Relaxed structures from a DFT study of O2 adsorbed on Ru(0001) precovered with 2.9 C2H5 per nm²

They can include metastable forms and reference structures, such as a clean host or a free molecule. Learned potentials proposed many of the starting structures, and made any amorphous part.

A slab (C6H15O2Ru64), relaxed in rev-vdW-DF2 with the first 32 atoms held:
87
Lattice="10.8425 0 0 -5.4212 9.3898 0 0 0 22.5" pbc="T T F"
Ru 0 1.565 6
Ru 2.711 1.565 6
Ru 5.421 1.565 6
Ru 8.132 1.565 6
Ru -1.355 3.912 6
Ru 1.355 3.912 6
Ru 4.066 3.912 6
Ru 6.777 3.912 6
Ru -2.711 6.26 6
Ru 0 6.26 6
Ru 2.711 6.26 6
Ru 5.421 6.26 6
Ru -4.066 8.607 6
Ru -1.355 8.607 6
Ru 1.355 8.607 6
Ru 4.066 8.607 6
Ru 1.355 0.783 8.138
Ru 4.066 0.783 8.138
Ru 6.777 0.783 8.138
Ru 9.487 0.783 8.138
Ru 0 3.13 8.138
Ru 2.711 3.13 8.138
Ru 5.421 3.13 8.138
Ru 8.132 3.13 8.138
Ru -1.355 5.477 8.138
Ru 1.355 5.477 8.138
Ru 4.066 5.477 8.138
Ru 6.777 5.477 8.138
Ru -2.711 7.825 8.138
Ru 0 7.825 8.138
Ru 2.711 7.825 8.138
Ru 5.421 7.825 8.138
Ru 5.431 1.548 10.262
Ru 0.008 1.551 10.29
Ru 2.712 1.562 10.261
Ru 8.117 1.555 10.269
Ru -1.349 3.907 10.253
Ru 1.357 3.921 10.258
Ru 4.071 3.923 10.283
Ru 6.774 3.906 10.258
Ru -2.713 6.262 10.263
Ru 0.015 6.26 10.268
Ru 2.719 6.252 10.255
Ru 5.419 6.252 10.289
Ru -4.065 8.622 10.263
Ru -1.342 8.607 10.266
Ru 1.359 8.599 10.255
Ru 4.068 8.599 10.275
Ru 4.077 0.78 12.314
Ru 9.457 0.784 12.328
Ru 0.038 3.141 12.34
Ru 2.737 3.111 12.336
Ru 5.382 3.113 12.315
Ru 8.128 3.178 12.326
Ru -1.39 5.476 12.322
Ru 4.061 5.474 12.335
Ru 0.018 7.826 12.318
Ru 2.684 7.775 12.316
Ru -2.685 7.853 12.342
Ru 1.353 0.71 12.395
Ru 6.78 0.791 12.383
Ru 1.327 5.43 12.407
Ru 6.767 5.432 12.355
Ru 5.429 7.837 12.36
O -2.652 4.663 13.854
H 0.026 3.494 14.229
C 0.804 4.367 14.231
C -4.432 8.95 14.229
H 9.272 1.131 14.34
H -2.598 7.583 14.307
H 5.543 8.184 14.283
C 7.055 1.06 14.5
H 2.635 3.121 14.512
H 0.568 0.37 14.849
H 6.85 2.109 14.78
H 0.206 5.103 14.796
C -3.226 8.315 14.915
H 6.283 0.429 14.97
C 8.442 0.653 14.959
C 1.996 3.875 15.046
H 3.168 8.951 14.958
O -2.534 4.582 15.196
H 2.663 4.704 15.321
H -2.521 9.078 15.271
H -3.524 7.662 15.755
H 8.691 1.04 15.966
H 1.673 3.355 15.968

A slab (C6H15Ru64), relaxed in rev-vdW-DF2 with the first 32 atoms held:
85
Lattice="10.8425 0 0 -5.4212 9.3898 0 0 0 22.5" pbc="T T F"
Ru 0 1.565 6
Ru 2.711 1.565 6
Ru 5.421 1.565 6
Ru 8.132 1.565 6
Ru -1.355 3.912 6
Ru 1.355 3.912 6
Ru 4.066 3.912 6
Ru 6.777 3.912 6
Ru -2.711 6.26 6
Ru 0 6.26 6
Ru 2.711 6.26 6
Ru 5.421 6.26 6
Ru -4.066 8.607 6
Ru -1.355 8.607 6
Ru 1.355 8.607 6
Ru 4.066 8.607 6
Ru 1.355 0.783 8.138
Ru 4.066 0.783 8.138
Ru 6.777 0.783 8.138
Ru 9.487 0.783 8.138
Ru 0 3.13 8.138
Ru 2.711 3.13 8.138
Ru 5.421 3.13 8.138
Ru 8.132 3.13 8.138
Ru -1.355 5.477 8.138
Ru 1.355 5.477 8.138
Ru 4.066 5.477 8.138
Ru 6.777 5.477 8.138
Ru -2.711 7.825 8.138
Ru 0 7.825 8.138
Ru 2.711 7.825 8.138
Ru 5.421 7.825 8.138
Ru 0.01 1.557 10.292
Ru 2.714 1.56 10.263
Ru 5.429 1.551 10.259
Ru 8.122 1.558 10.261
Ru -1.353 3.907 10.269
Ru 1.358 3.921 10.256
Ru 4.073 3.917 10.281
Ru 6.783 3.91 10.268
Ru -2.709 6.254 10.276
Ru 0.017 6.252 10.263
Ru 2.717 6.257 10.255
Ru 5.423 6.252 10.279
Ru -4.061 8.62 10.263
Ru -1.346 8.608 10.264
Ru 1.363 8.601 10.256
Ru 4.07 8.601 10.272
Ru 4.078 0.77 12.314
Ru 9.457 0.793 12.324
Ru 2.738 3.106 12.338
Ru 5.426 3.135 12.314
Ru 8.124 3.158 12.313
Ru 6.767 5.443 12.328
Ru -1.379 5.483 12.31
Ru 4.076 5.479 12.329
Ru -2.68 7.813 12.339
Ru 0.017 7.81 12.314
Ru 2.691 7.775 12.317
Ru 1.353 0.704 12.389
Ru 6.775 0.776 12.385
Ru 0.01 3.152 12.356
Ru 1.338 5.432 12.41
Ru 5.445 7.828 12.366
C 0.893 4.332 14.234
H 0.085 3.493 14.254
H 5.553 8.208 14.285
C -4.485 9.043 14.251
H 2.718 3.036 14.427
H -2.664 7.74 14.444
C 6.954 0.882 14.527
H 9.153 0.987 14.47
H 0.428 0.435 14.839
H 6.733 1.919 14.831
H 0.364 5.104 14.82
H 6.165 0.237 14.947
H 3.069 8.759 14.911
C 8.324 0.454 15.02
C 2.102 3.793 14.994
C -3.269 8.508 15.004
H 2.793 4.601 15.272
H -2.572 9.318 15.263
H 1.804 3.241 15.906
H -3.561 7.972 15.927
H 8.508 0.722 16.08

A slab (C6H15O2Ru64), relaxed in rev-vdW-DF2 with the first 32 atoms held:
87
Lattice="10.8425 0 0 -5.4212 9.3898 0 0 0 27.5" pbc="T T F"
Ru 0 1.565 6
Ru 2.711 1.565 6
Ru 5.421 1.565 6
Ru 8.132 1.565 6
Ru -1.355 3.912 6
Ru 1.355 3.912 6
Ru 4.066 3.912 6
Ru 6.777 3.912 6
Ru -2.711 6.26 6
Ru 0 6.26 6
Ru 2.711 6.26 6
Ru 5.421 6.26 6
Ru -4.066 8.607 6
Ru -1.355 8.607 6
Ru 1.355 8.607 6
Ru 4.066 8.607 6
Ru 1.355 0.783 8.138
Ru 4.066 0.783 8.138
Ru 6.777 0.783 8.138
Ru 9.487 0.783 8.138
Ru 0 3.13 8.138
Ru 2.711 3.13 8.138
Ru 5.421 3.13 8.138
Ru 8.132 3.13 8.138
Ru -1.355 5.477 8.138
Ru 1.355 5.477 8.138
Ru 4.066 5.477 8.138
Ru 6.777 5.477 8.138
Ru -2.711 7.825 8.138
Ru 0 7.825 8.138
Ru 2.711 7.825 8.138
Ru 5.421 7.825 8.138
Ru 5.431 1.548 10.261
Ru 0.004 1.551 10.296
Ru 2.711 1.555 10.276
Ru 8.123 1.553 10.271
Ru -1.345 3.904 10.256
Ru 1.359 3.924 10.259
Ru 4.072 3.919 10.277
Ru 6.774 3.903 10.256
Ru -2.713 6.27 10.26
Ru 0.016 6.262 10.265
Ru 2.718 6.253 10.251
Ru 5.426 6.256 10.285
Ru -4.058 8.607 10.255
Ru -1.35 8.6 10.27
Ru 1.358 8.6 10.258
Ru 4.072 8.597 10.274
Ru 4.092 0.796 12.318
Ru 9.464 0.778 12.337
Ru 0.052 3.14 12.34
Ru 2.744 3.115 12.326
Ru 5.378 3.112 12.312
Ru 8.132 3.175 12.323
Ru -1.39 5.48 12.306
Ru 4.068 5.478 12.328
Ru 0.022 7.834 12.32
Ru 2.695 7.775 12.312
Ru 1.378 0.791 12.358
Ru 6.795 0.791 12.386
Ru 1.322 5.433 12.402
Ru 6.765 5.42 12.358
Ru 5.403 7.799 12.356
Ru -2.714 7.858 12.452
O -2.667 4.672 13.848
C -4.082 8.563 14.066
H 0.03 3.509 14.23
C 0.75 4.428 14.242
H -2.065 7.459 14.2
H 9.372 1.066 14.334
H 5.752 8.097 14.329
H 1.242 0.259 14.375
C 7.138 1.062 14.497
H 2.595 3.27 14.648
H 6.958 2.114 14.778
H 0.088 5.141 14.764
C -2.97 7.868 14.831
H 6.355 0.448 14.973
C 8.517 0.623 14.951
H 3.215 8.919 14.967
C 1.928 4.024 15.127
O -2.583 4.61 15.199
H -3.303 6.955 15.345
H 2.56 4.892 15.365
H -2.449 8.556 15.512
H 8.78 1.021 15.951
H 1.582 3.569 16.074
